DFT results

Crystal & System & Functional & Remark & Result \\
\hline
otherwise H-covered GaN(0001) & reaction CH3* + H* → CH4(g) (recombinative desorption) at two neighbouring top atoms (Sc-CH3 and Ga-H), H on three top atoms in four, 1.05 nm² cell & HSE06-D3(BJ)//r2SCAN+rVV10 & not checked against measurements & reaction energy (to the separated products) 1.03 eV \\
splitting of chemisorbed CH₂ into adsorbed CH and a hydrogen adatom on Si-terminated MoSi₂(112) with the tetragonal structure & - & r2SCAN+rVV10//rev-vdW-DF2 & not checked against measurements; the surface itself rearranges & reaction energy (each species adsorbed separately) -0.36 eV \\
Pca2₁ ZrO₂ with 3.12% Ti on the cation sites & 0 GPa, Zr₃₁TiO₆₄ quasirandom supercell, single configuration & r²SCAN & not checked against measurements & Hill bulk modulus 186 GPa; Hill shear modulus 102 GPa \\
an O vacancy near the interface of Al2O3 on cation-terminated In0.5Ga0.5As(001) & 0.1 Å into the In0.5Ga0.5As from interface 1, the upper cation-terminated (001) face of In0.5Ga0.5As against Al2O3, total charge 0, reaction: the O vacancy + H2 → 2 H on its cations & HISS & one path at one site in one model; an end point may not be fully relaxed; not checked against measurements & energy of the initial state relative to the neutral site alone and H2 in the gas 0.06 eV; energy of the transition state relative to the neutral site alone and H2 in the gas 2.21 eV; energy of the final state relative to the neutral site alone and H2 in the gas 1.22 eV \\
the gas-phase dissociative electron attachment e⁻ + MeOCH2CH2OMe → CH3OCH2CH2OCH2⁻ + H & parent molecule: 1,2-dimethoxyethane & PBE0-D3(BJ)//ωB97X-D3(BJ) & not checked against measurements & thermochemical threshold energy at 0 K 3.99 eV \\
the gas-phase dissociative electron attachment e⁻ + NbFCl2 → NbCl2⁻ + F & - & CCSD(T)//ωB97X-D3(BJ) & not checked against measurements; a ground state's spin is unsure & thermochemical threshold energy at 0 K 4.43 eV \\
SiO₂(0001) (α-quartz) with a surface hydroxyl density of 9.7 nm⁻² in the form of geminal silanols & etch step (*O)2Si(OH)2 + HF(g) → (*O)SiF(OH)2 + *OH (HF breaking the Si-O back bond, with a neighbouring group of the surface as the proton's relay), simulation cell with a 1.44 nm² cross-section parallel to the surface & ωB97M-V//r2SCAN+rVV10 & not checked against measurements & adsorption energy before reaction (negative if bound) -0.46 eV; reaction energy (from the separated reactants to the product) 0.51 eV; reaction energy (from the separated reactants to the product, at the best site found) -0.21 eV \\
loss of neutral CO on electron ionization of gas-phase B(CO) to leave B⁺ and 2 free electrons & - & r2SCAN-D4//ωB97X-D3(BJ) & not checked against measurements & thermochemical threshold energy at 0 K 10.68 eV \\
Ag in place of one Al atom 2.4 Å below the Al(111) surface & - & RPBE on rescaled rev-vdW-DF2 geometries & the same calculation in rev-vdW-DF2 missed its lab check on pure metals & substitution energy (Ag taken from solid Ag, Al returned to solid Al) 0.15 eV; segregation energy (from the like site 4.7 Å deep, negative if this site is favored) -0.01 eV \\
amorphous oxide with a metal composition of In:Ga:Zn = 1:3:6 & O atom (bonded to 1 In, 1 Ga and 2 Zn; 2.92 Å from the defect) at an O vacancy holding one H (charge -1; as H on metal; the missing O was bonded to 1 In, 1 Ga and 2 Zn; nearest metals Ga at 1.9 Å, Zn at 2.0 Å, Zn at 2.3 Å, In at 2.9 Å and Zn at 3.5 Å) & r²SCAN & such values missed their lab check; a learned potential made the glass; it may ionize in a larger cell; metals trap two of the electrons, and in HSE06 such forms are almost never as stable as charge +1 & quadrupole coupling C_Q of ¹⁷O -2.01 MHz; field-gradient asymmetry η 0.77 \\
gas-phase dissociative ionization e⁻ + ZnCl2(NCMe) → ZnCl2⁺ + MeCN + 2 e⁻ & NCMe: acetonitrile & ωB97M-V//ωB97X-D3(BJ) & not checked against measurements & thermochemical threshold energy at 0 K 12.35 eV \\
hydroxylated monoclinic HfO₂(1̄11) surface (2.3 terminal OH/nm², 2.3 bridging OH/nm²) & C atom (bonded to H and 2 C; one of 5 alike) of intact adsorbed SiPh(OMe)3, at a coverage of 0.76/nm² & PBEsol ΔSCF on r2SCAN+rVV10 geometries & its lab check passed, but had no case like this & core-level C 1s binding energy (from the vacuum level of the adsorbate-free surface, calibrated to one measured line) 289.43 eV \\
graphene-supported single Pt adatom & - & r2SCAN+rVV10 & this method missed its lab check on metal adatoms & adsorption energy from the free atom (negative if bound) -1.741 eV \\
reaction AlCl₃* + NiCl₂* → AlCl₄* + NiCl* on the Al/Ni-terminated NiAl(110) surface & - & rev-vdW-DF2 & this method puts whole depositions too far uphill & reaction energy (each species adsorbed separately) 0.55 eV \\
Hf₀.₅Zr₀.₅O₂:(La,Ta) in the polar Pca2₁ phase, on 3.12% and 3.12% of cation sites respectively & zero stress, single Hf₁₅Zr₁₅LaTaO₆₄ SQS, lowest-energy unconstrained switching path found, 32 f.u. reversed & r2SCAN+rVV10 & not checked against measurements & switching barrier 50.1 meV per formula unit \\
reaction SiH2Cl* → SiH2* + Cl* on Si-terminated ZrSi2(021) (axes c < a < b) & - & optB88-vdW//rev-vdW-DF2 & the same calculation in rev-vdW-DF2 missed its lab check; the barrier may be too low, as DFT didn't follow the whole path & activation barrier from the adsorbed reactant 0.34 eV \\